gaseous Fe(CO)3(thf)⁻, doublet, anion of: tricarbonyl(tetrahydrofuran)iron by ωB97X-D3(BJ) => maximum net Hirshfeld spin population (α − β) on one metal-bound CO -0.12, Hirshfeld spin population on the tetrahydrofuran ligand 0.02